{"formula": "ScAl", "sg": "Pm-3m", "case": "Co on Al's site", "xc": "r2SCAN meta-GGA", "QTAIM atomic charge q(Co) [e]": -1.32, "atomic magnetic moment of cobalt [Bohr magnetons]": 1.75, "defect relaxation volume [Å3]": -4.8, "nearest Co–Sc separation [angstrom]": 2.85, "nearest Co–Al separation [angstrom]": 3.36}
{"formula": "SiH3CH3 adsorbed on Si-terminated C54-TiSi2(111) precovered with 1.7 C6H6 per nm²", "case": "1.82 nm² cell", "xc": "rev-vdW-DF2", "remark": "this method missed its lab check on clean surfaces; an adsorbed state may be short-lived; the clean surface's cell may differ in width; it binds differently on the clean surface", "adsorption energy penalty vs. the clean surface (positive = weaker binding) [eV]": -0.06}
{"formula": "initially bare 4H-SiC(11-20), after adsorbing 14.9 HCl per nm²", "case": "removal of one surface atom as SiCl4(g), 1.07 nm² cell", "xc": "r²SCAN+rVV10", "remark": "not checked against measurements; a rebuilt layer, which a real surface needn't reach; an upper bound", "ΔE_removal at the most favorable site found, with any ligands drawn from the surface [eV]": 3.91}
{"formula": "anatase TiO2", "case": "Ti vacancy, net spin 1 μB at charge -1 and 0 μB at charge -2, in a metastable form at charge -2", "xc": "r2SCAN meta-GGA", "remark": "one charge is never the lowest (negative U); the host also self-traps holes; from an extrapolated curve; such barriers missed their lab check, and real ones can be far lower", "ΔE_b for hole capture, q = -2 (classical, from potential energy curves along the configuration coordinate) [eV]": 0.02}
{"formula": "amorphous In-Ga oxide (In:Ga = 1:5)", "case": "O atom (bonded to 1 In and 2 Ga; 2.95 Å from the defect) at an O vacancy (charge 0; the missing O was bonded to 1 In and 2 Ga; nearest metals In at 1.4 Å, Ga at 1.5 Å, Ga at 2.5 Å, In at 3.4 Å and Ga at 3.6 Å)", "xc": "LAK on r²SCAN geometries", "remark": "such values missed their lab check; a learned potential made the glass", "¹⁷O QCC (C_Q) [MHz]": 5.06}
{"formula": "wurtzite AlN", "sg": "P63mc", "case": "B on Al's site next to Ca on Al's site, charge 0, Cs symmetry, local vibrational mode: the 2nd highest of 2", "xc": "HSE06 at r²SCAN's lattice", "remark": "may lie within the host's longitudinal optical band", "harmonic frequency [cm⁻¹]": 960}
{"formula": "gas-phase conversion of TaI5 to Ta(SiCl3)I4 via silylation by SiHCl3 with release of HI", "xc": "ωB97X-D3(BJ)", "Δ‡S at 298 K and 1 bar (singlet PES, referenced to separated reactants) [J/(mol K)]": -186.9, "zero-point vibrational energy contribution to the enthalpy of activation from separated reactants along the singlet path [kJ mol⁻¹]": -4.7}
{"formula": "amorphous HfOF2", "case": "reaction Hf* + 4 F* + 2 HNMe2(g) → Hf vacancy + HfF2(NMe2)2(g) + 2 HF(g) at a top Hf atom (originally bonded to 6 F), 1.39 nm² cell", "xc": "ωB97M-V//r²SCAN+rVV10", "remark": "r2SCAN+rVV10 missed its lab check on which materials etch; one site of one small amorphous model", "energy of the overall reaction per atom removed [eV]": 5.31}
{"formula": "reaction Co(iPr-dad)2* → Co(CH3CH(CH3)NCHCNCH(CH3)CH3)(iPr-dad)* + H* on Si-terminated CoSi2(111) precovered with 2.0 N(CH3)2 per nm²", "case": "1.49 nm² cell, iPr-dad: 1,4-diisopropyl-1,4-diazabutadiene", "xc": "harmonic transition-state theory on r²SCAN+rVV10//rev-vdW-DF2", "remark": "the same calculation in rev-vdW-DF2 missed its lab check on clean surfaces' barriers; the barrier may be too high, as the path starts above the reactants' lowest state; any barrier to entering the layer is left out; may be too fast, as any rise to the separated fragments isn't counted", "log10 of the reactive sticking coefficient at 300 °C, neglecting site blocking by the layer": -5.8}
{"formula": "isolated Au adatom on Re(0001) at an A step (square microfacet)", "xc": "transition-state theory on RPBE with r²SCAN+rVV10's prefactor", "remark": "the same calculation in r2SCAN+rVV10 missed its lab check on barriers; only a scale, as the barrier is under 3 kT", "terrace hopping rate per path at 400 °C [s⁻¹]": 8.3e+10}
{"formula": "amorphous Ga-Zn oxide (Ga:Zn = 2:1)", "case": "O atom (of a hydroxyl; neighbours Ga at 1.90 Å (which has 4 O), Ga at 1.93 Å (4 O); H at 1.000 Å; 1.0 Å from the defect) at interstitial H (charge +1; as a hydroxyl; nearest metals Ga at 2.4 Å, Zn at 2.5 Å, Ga at 2.5 Å, Ga at 2.6 Å and Zn at 3.3 Å), 1 eV broadening, energy scale calibrated to ZnO's measured peak", "xc": "r²SCAN with a full core hole", "remark": "not checked against measurements; a learned potential made the glass", "oxygen K-edge photoabsorption cross section at peak 1 of 2 [Mb]": 1.13, "oxygen K-edge photoabsorption cross section at peak 2 of 2 [Mb]": 1.47}
{"formula": "baddeleyite (ZrO2)", "case": "Sb substitutional on Zr, net spin 0 μB at charge +1 and 1 μB at charge 0", "xc": "DD-r²SCAN", "remark": "one charge is never the lowest (negative U); the host also self-traps holes; such values missed their lab check", "emission FWHM at 0 K for hole capture in charge state 0 [eV]": 0.59}
{"formula": "hexagonal GeO2", "case": "Hf-vacancy pair (Hf_Ge–V_O), in its lowest form at each charge", "xc": "DD-r²SCAN", "remark": "the pair may not be bound; not checked against measurements", "lowest principal elastic dipole moment at charge 0 (positive sign: defect expands the lattice) [eV]": -0.7, "middle principal value of the elastic dipole tensor P_ij at q = 0 (positive = expands the crystal) [eV]": -0.3, "largest principal value of the elastic dipole tensor in charge state 0 (positive for lattice expansion) [eV]": 6.3}
{"formula": "Al2O3 on InGaZn4O7 (both amorphous)", "case": "added F atom (bonded to 2 Al at 1.75 to 1.96 Å with an angle of 100°; 1.8 Å into the amorphous Al2O3 from the interface) at an O vacancy with added 2 F (charge 0; 0.9 Å into the amorphous Al2O3 from the interface) in a stack", "xc": "HSE06 ΔSCF", "remark": "atoms' shifts narrowly missed their lab check; one small model of the interface", "core-level F 1s binding energy (on a scale that puts the mean O 1s line of the amorphous Al2O3 at 531 eV, calibrated to one measured line of each element) [eV]": 685.89}
{"formula": "diffusion of the interstitial N along the coincidence interface of Al3Sc(111) with Ta-terminated WC-type TaN(0001)", "case": "matched at 1:4 surface cells, rotated by 0°, TaN strained by -1.6% and -1.6%", "xc": "RPBE", "remark": "the same calculation in r2SCAN missed its lab check; an idealized interface", "defect segregation energy with respect to bulk Al3Sc (negative = bound) [eV]": -0.35}
{"formula": "a-InZnO (In:Zn = 2:1)", "case": "Zn atom (neighbours O at 1.96, 1.97, 2.01 and 2.02 Å; nearest metal Zn at 2.75 Å; 2.35 Å from the defect) at interstitial H (charge +1; as a hydroxyl; nearest metals Zn at 2.3 Å, In at 2.6 Å, In at 2.7 Å, In at 2.7 Å and In at 2.8 Å)", "xc": "LAK on r²SCAN geometries", "remark": "such values missed their lab check; a learned potential made the glass; the structure isn't a minimum in HSE06", "⁶⁷Zn C_Q [MHz]": -15.5, "EFG asymmetry parameter η": 0.15}
{"formula": "hydrogenated amorphous silicon carbide (SiC:H) with 42% H (modelled as Si40C44H60)", "case": "reaction Si-CH3 + CH3OH → Si-OCH3 + CH4 of one molecule with one Si-CH3 bond, at one 1.88 Å bond picked as typical, with the attacked Si bonded to 4 C, and the leaving C to 3 H and 1 Si at angles of 106°, 108° and 120° to the bond, at the transition state", "xc": "r²SCAN+rVV10", "remark": "the glass is a bond-switching model", "QTAIM charge of the attacked Si center [e]": 2.77, "QTAIM charge of the leaving C atom [e]": -0.52, "Bader charge of the molecule-derived O [e]": -1.33, "partial charge (Bader) on the transferred H [e]": 0.59}
{"formula": "Hf0.5Zr0.5O2 (polar orthorhombic, No. 29) doped with Al on 6.25% of cation sites and H on 3.12% of anion sites", "case": "stress-free, one quasi-random Hf15Zr15Al2O62H2 cell, lowest unconstrained path found for polarization reversal in 32 formula units", "xc": "r²SCAN+rVV10", "remark": "not checked against measurements", "ferroelectric switching barrier [meV per formula unit]": 42.3}
{"formula": "five-coordinate site of ScF3(100)", "case": "reaction Sc* + 3 F* + 2 Htfac(g) → Sc vacancy + ScF(tfac)2(g) + 2 HF(g) (tfac = trifluoroacetylacetonate) at a top Sc atom (originally bonded to 5 F), 1.62 nm² cell", "xc": "r²SCAN+rVV10", "remark": "this method missed its lab check on which materials etch; includes a rearrangement of the surface; the vacancy's form may be peculiar to r2SCAN+rVV10", "energy of the overall reaction per atom removed [eV]": 4.21}
{"formula": "clean Al(111) + 3.6 Br/nm²", "case": "recoil ejection of AlBr from the surface, kick along the outward normal to the group AlBr as a whole, which has 6 Al-Al bonds to the surface and whose Al lies 2.35 Å below the highest atom, 0.83 nm² cell at 0 K, one trajectory after a recoil of 2.862 eV", "xc": "r²SCAN molecular dynamics", "maximum restoring force on AlBr [eV/Å]": 1.54, "AlBr rise at max. force [angstrom]": 1.61, "angle of departure from the surface normal as the recoiling AlBr comes clear [°]": 5, "lateral center-of-mass kinetic energy of AlBr upon detachment from the surface [eV]": 0.00, "rovibrational kinetic energy of AlBr as it clears the surface [eV]": 0.02, "substrate kinetic energy as AlBr escapes from the surface [eV]": 0.21}
{"formula": "(111)-oriented polar orthorhombic HfO2 (space group Pca2_1) between short-circuited (0001)-oriented ruthenium electrodes", "case": "6 cation planes thick, hcp Ru strained to fit the film, abrupt single-domain model, polarization counted from cubic fluorite, with 1/2 O removed and 1/2 N added for each outermost cation at its top interface, polarized toward the top interface", "xc": "r²SCAN+rVV10", "remark": "the same calculation in HSE06 missed its lab check", "electron Schottky barrier height with polarization pointing away from the interface [eV]": 2.04, "E_C − E_F at the interface that the polarisation points towards [eV]": 1.91, "hole barrier height for polarization directed away from the interface [eV]": 2.90, "hole barrier height for polarization directed toward the interface [eV]": 3.02}
{"formula": "Ru(10-10) + 1.1 F nm⁻² (terrace)", "case": "etch step *Ru + *F → RuF(g) (the Ru is an adatom, and takes F from the terrace), 0.92 nm² cell", "xc": "RPBE//r²SCAN+rVV10", "remark": "not checked against measurements; its electronic state is in doubt; r2SCAN+rVV10's magnetism here may be an artefact; the open-shell product is less sure", "ΔE_r for forming the separated products [eV]": 5.11, "desorption energy of the volatile product [eV]": 4.95, "desorption energy of the gas-phase product from its most stable adsorbed configuration found [eV]": 5.60}
{"formula": "α-Al2O3", "case": "Ta substitutional on Al, neutral, 2 unpaired electrons", "xc": "PBEsol (partly with r²SCAN force constants) + T-matrix", "remark": "not checked against measurements; leaves out scattering by the defect's spin or reorientation; sensitive to a small gap between the defect's levels", "lowest resonant phonon-scattering frequency, sharp or broad, from the scattering phase shifts [THz]": 3.4}
{"formula": "sphalerite-type ZnS(110) carrying one H2S per surface Zn atom, one in three dissociated to SH and H", "case": "reaction S-H* + WF6 → S-WF5* + HF (first ligand exchange), 1.22 nm² cell", "xc": "HSE06-D3(BJ)//r²SCAN+rVV10", "remark": "r2SCAN+rVV10 missed its lab check on barriers; the reference surface relaxed to a lower form", "activation barrier relative to the adsorbed state [eV]": 0.96, "transition-state energy relative to the separated reactants [eV]": 0.62, "ΔE‡_rev (adsorbed products) [eV]": 1.08, "effective energy barrier including the desorption step (largest climb from any state to any later state) [eV]": 0.96}